Calculations on CoNiTe4 (P2/m) with DFT-r2SCAN yield a highest magnetic moment on any atom of 0.64 μB, a saturation magnetic polarisation Js of 0.00 T, an absolute DOS spin polarization at EF of 0.00 % and an energy gain of the FM state over the most stable alternative spin configuration of -12.1 meV per magnetic atom.
Calculations on TiLi2SiO5 (P4/nmm) with DFT-r2SCAN yield a theoretical minimum direct band gap of 4.12 eV.
Calculations on PbVNi2 (Pmm2) with DFT-r2SCAN yield a volumetric mass density of 9.52 g cm⁻³, an energy relative to the most stable decomposition products of 137 meV per atom, a cohesive energy of the solid of 4.23 eV/atom and an electronic DOS g(EF) of 0.68 per eV per atom.
Calculations on Fe2NdSi2 (I4/mmm) with DFT-r2SCAN yield a compression modulus of 120 GPa.
Calculations on BSe (C2/m) with r2SCAN+rVV10 yield a compression modulus of 46 GPa.
With DFT-r2SCAN, we obtain for InRh2As (P21/c) a G of 58 GPa and a modulus of elasticity of 153 GPa.
With DFT-HSE06, we obtain for AlGa2InAs4 (Pmn21) a theoretical bandgap energy of 1.42 eV.
With DFT-r2SCAN, we obtain for Cu4Ni2Co (R-3m) a formation enthalpy of 0.01 eV/atom.